Formula, System, Theory, Defect formation energy [eV]
1T-PdTe₂, "neutral tellurium vacancy, Te-rich conditions", r2SCAN+rVV10, 1.40